Computed values

When Ti2NiPd9 (space group P4/mmm, tetragonal) is calculated with DFT-r2SCAN (remark: metallic, and in good metals electrons carry most of the heat), the ratio of bulk modulus to shear modulus is 2.55, the longitudinal sound velocity is 5.17 km s⁻¹, the shear-wave speed cs is 2.62 km s⁻¹, the Debye velocity is 2.94 km s⁻¹, the θD is 358 K and the κph,min is 0.97 W m-1 K-1.

We ran r²SCAN+rVV10 on elemental sulfur (space group C2, monoclinic) and found that its ratio of bulk modulus to shear modulus is 1.63, its longitudinal sound velocity is 3.52 km s⁻¹, its shear-wave speed cs is 2.05 km s⁻¹, its Debye velocity is 2.27 km s⁻¹, its θD is 231 K and its κph,min is 0.49 W m-1 K-1. Experiment gives S (α, Fddd) a Debye temperature of 250 K.